According to vdW-DF2, a cadmium dopant on a zinc site (4-fold site) in InZn3La (C2/m) (1/18 substitution) has a DOS near EF (about ±0.4 eV) of 0.490 states/eV per atom.